First-principles data

According to r2SCAN, amorphous Si72Na21Zr7 oxide (remark: a learned potential made the glass) has a static relative permittivity of 5.70. According to r2SCAN with HSE06's shift, amorphous Ge36Sb34Te30 (remark: a learned potential made the glass; this method failed a lab check: Tauc gap, between like materials) has a calculated E$_g$ (Tauc) of 0.347 eV. At the a learned potential level, a-Ga$_{15}$Ge$_7$Si$_9$Te$_{69}$ shows a density (d) of 5.027 g/cm^3, a number of atoms per unit volume of 28.53 atoms/nm³ and a mean coordination number ⟨r⟩ of 2.743. According to r2SCAN+rVV10, a-(Al$_2$O$_3$)$_{0.79}$(Lu$_2$O$_3$)$_{0.114}$(SiO$_2$)$_{0.095}$ (remark: a learned potential made the glass) has a mass per unit volume of 4.001 g/cm^3, an elastic modulus (E) of 143 GPa, a mean coordination of the cations of 4.71, a mean bond length of 1.869 Å and a formation energy of -3.27 eV atom⁻¹. At the r2SCAN+rVV10 level, a-Ge$_{34}$Sb$_{13}$Te$_{23}$S$_{30}$ (remark: a learned potential made the glass) shows a mass per unit volume of 4.697 g/cm^3, an elastic modulus (E) of 28.0 GPa, a mean coordination of 2.83, a mean bond length of 2.547 Å and a formation energy of -0.0845 eV atom⁻¹. According to r2SCAN with HSE06's shift, amorphous Zr86Hf14 oxynitride with 19% N (remark: a learned potential made the glass) has a calculated E$_g$ (Tauc) of 3.70 eV and an optical constant n at 633 nm of 2.332. At the r2SCAN level, a-Si$_{0.84}$Al$_{0.16}$O$_{0.608}$N$_{0.875}$ (remark: a learned potential made the glass) shows a static relative permittivity of 7.39. At the r2SCAN level, Co$_{48}$Fe$_{40}$P$_{12}$ metallic glass (remark: a learned potential made the glass) shows a mass per unit volume of 7.903 g/cm^3, a mean coordination of 12.4, a mean bond length of 2.536 Å and a formation energy of -0.0533 eV atom⁻¹.